IrRhCo₆ (space group P6̄m2); r²SCAN; colour CIELAB (L*) 86; colour CIELAB (a*) -1; colour CIELAB (b*) -1; colour CIELAB (C*) 2
ThCo2Ge2 (space group I4/mmm); r²SCAN; colour CIELAB (L*) 71; colour CIELAB (a*) -2; colour CIELAB (b*) 1; colour CIELAB (C*) 2
Sn₄RhSr (space group Cmcm); r²SCAN; colour CIELAB (L*) 83; colour CIELAB (a*) 1; colour CIELAB (b*) 4; colour CIELAB (C*) 4
Ag5Se2F (space group Cm); r²SCAN; colour CIELAB (L*) 64; colour CIELAB (a*) 1; colour CIELAB (b*) 3; colour CIELAB (C*) 3
Sn₂Al₃PtMg₃ (space group P6̄2m); r²SCAN; colour CIELAB (L*) 83; colour CIELAB (a*) 3; colour CIELAB (b*) 0.00; colour CIELAB (C*) 3
GaRh₃Mg₂ (space group P3̄m1); r²SCAN; colour CIELAB (L*) 77; colour CIELAB (a*) 2; colour CIELAB (b*) 1; colour CIELAB (C*) 2
InMnAu₂ (space group Fm3̄m); r²SCAN; colour CIELAB (L*) 82; colour CIELAB (a*) 3; colour CIELAB (b*) 2; colour CIELAB (C*) 4
Ag₂Mg₆Ba (space group P4/mmm); r²SCAN; colour CIELAB (L*) 91; colour CIELAB (a*) 0.00; colour CIELAB (b*) -3; colour CIELAB (C*) 3
IrOsRbP₂ (space group I4̄m2); r²SCAN; colour CIELAB (L*) 68; colour CIELAB (a*) 2; colour CIELAB (b*) -3; colour CIELAB (C*) 4
IrLa₂CaSr (space group P4/mmm); r²SCAN; colour CIELAB (L*) 79; colour CIELAB (a*) -4; colour CIELAB (b*) 8; colour CIELAB (C*) 9
Sn₃Pd₄CaBa₂ (space group P4̄m2); r²SCAN; colour CIELAB (L*) 73; colour CIELAB (a*) 11; colour CIELAB (b*) 8; colour CIELAB (C*) 13
Sn₂CuPd₆ (space group P4₂/mnm); r²SCAN; colour CIELAB (L*) 80; colour CIELAB (a*) 2; colour CIELAB (b*) 8; colour CIELAB (C*) 8
CuRuBa₂N (space group P4/mmm); r2SCAN+rVV10; colour CIELAB (L*) 75; colour CIELAB (a*) 0.00; colour CIELAB (b*) 2; colour CIELAB (C*) 2
In₁₁Ba₃ (space group Immm); r²SCAN; colour CIELAB (L*) 84; colour CIELAB (a*) 0.00; colour CIELAB (b*) -2; colour CIELAB (C*) 2
Cu₃GeS₄ (space group I4̄2m); r²SCAN; colour CIELAB (L*) 55; colour CIELAB (a*) -7; colour CIELAB (b*) 6; colour CIELAB (C*) 9
Ga₂Sr₂Si (space group C2/m); r²SCAN; colour CIELAB (L*) 74; colour CIELAB (a*) -3; colour CIELAB (b*) 2; colour CIELAB (C*) 3